Simulation summary

Crystal, Space group, Case, Functional, Remark, Result
Au (gold), "Fm3̄m, No. 225", "isolated 0.62 nm thick (100) slab, thickness 3 ML, temperature 300 K, current direction [011]", PBEsol on rescaled r2SCAN geometries, not checked against measurements, ballistic conductance per unit width 7.86 G₀/nm; ballistic Landauer conductance per cross-sectional area G/A 0.994 ×10¹⁵ S/m²; Sharvin conductance per unit area relative to the bulk value 1.08; σ/σ_bulk in the constant relaxation time approximation with τ = τ_bulk 1.10
molecular N₂ at an interstitial site in a-InGaZnO₄ with a reduced density of 5.53 g/cm³, -, "void-adjacent site where it sits as molecular N₂ in charge state 0, neither N bonded to a metal, EF at the CBM, relative to N₂ gas", HISS, a learned potential made the glass; not checked against measurements; without dispersion; one site in one model, "defect formation energy, q = 0 1.25 eV"
the transition state of the gas-phase reaction MoH2Cp2 + Si(NH2)4 → MoH2(NHSi(NH2)3)Cp + CpH, -, singlet path; second reactant: a molecular model of an amino group; surface modeled: silicon nitride, ωB97X-D3(BJ), "another of the model's groups binds in the highest saddle, which may lie too low", r(Mo–C) for the bond being broken 2.85 Å; Mo–C Mayer BO (bond being broken) 0.46; r(H–N) for the bond being broken 1.42 Å; H–N Mayer BO (bond being broken) 0.31; forming Mo–N bond length 2.14 Å; Mayer bond order of the incipient Mo···N bond 0.65
amorphous Ta2O5 with 4.7 OH per nm², -, "H2O adsorbed on a full inhibitor layer of (dimethylamino)trimethylsilane (bound by SiMe3(NMe2) + H* → SiC3H9* + C2H7N; 3.9 per nm²), 1.27 nm² cell", rev-vdW-DF2//r2SCAN+rVV10, r2SCAN+rVV10 missed its lab check on layers' densities and losses; one patch of a glass that a learned potential made; the slab has a lower form, non-dissociative adsorption energy (negative if bound) -0.66 eV
bare cobalt(0001), -, "reaction MoO2Cl2 → MoO2Cl* + Cl* at a full inhibitor layer of ethanol (bound by EtOH → C2H5O* + ½ H2; 5.4 per nm²), cell footprint 1.47 nm², gas pressure set to 10 Pa", transition-state theory on r2SCAN+rVV10, "not checked against measurements; from a constrained structure, not a true saddle; the adsorbed precursor is ionized, so this holds only at about one per cell; the inhibitors move aside, over an unknown barrier; the top may be a constrained point on the way into the layer; with estimated vibrations", log10 of the frequency factor for reaction of the adsorbed molecule in s⁻¹ at 400 °C 12.8; log10 of the rate constant from the adsorbed state in s⁻¹ at 400 °C 11.3
the reaction IrCl(CO)3(g) + 1/6 (CH3)2NNH2(g) → Ir(s) + 1/3 HCN(g) + 3 CO(g) + HCl(g), -, -, CCSD(T) with measured sublimation enthalpies, -, 298 K reaction enthalpy 1.60 eV
amorphous In-Ga-Zn-O (In:Ga:Zn = 4:2:3), -, "O atom (bonded to 2 In and 2 Ga; 3.34 Å from the defect) at interstitial H (charge +1; as a hydroxyl; nearest metals Zn at 2.3 Å, Zn at 2.4 Å, In at 2.7 Å, In at 2.8 Å and Ga at 2.9 Å)", r²SCAN, such values missed their lab check; a learned potential made the glass; the structure isn't a minimum in HSE06; includes a lasting rearrangement of the glass, ¹⁷O quadrupole coupling C_Q (eQV_zz/h) -2.05 MHz; electric-field-gradient (EFG) asymmetry η 0.82
I atom elimination from CClI₃ upon gas-phase electron capture to leave the CClI₂⁻ anion, -, -, CCSD(T)//ωB97X-D3(BJ), not checked against measurements, minimum energy thermochemically required for the reaction at 0 K -0.79 eV